In_Hf near the a-HfO2/a-InGa3Zn2O8 interface, 0.4 Å into the amorphous HfO2 from interface 1, at a site bonded to 6 O
functional: HSE06 hybrid DFT
remark: one site in one model; a metastable level; involves a charge at which the stack's own anions bond to each other; not converged with the cell's size; this method missed its lab check
trap energy E_T − E_V for the +1/0 transition, with respect to the a-InGa3Zn2O8 valence band: 2.27 eV
thermodynamic transition level (+1/0), energy below the conduction band minimum of amorphous InGa3Zn2O8: 0.59 eV
trap energy E_T − E_V for the +1/0 transition, with respect to the a-HfO2 valence band: 1.71 eV
thermodynamic transition level (+1/0), energy below the conduction band minimum of amorphous HfO2: 3.85 eV